First-principles data

crystal & space group & case & functional & average Pd 3d5/2 screening shift [eV] \\
\hline
Tl2Pd5Se6 & P-3m1 & element: Pd & r²SCAN & 0.38 \\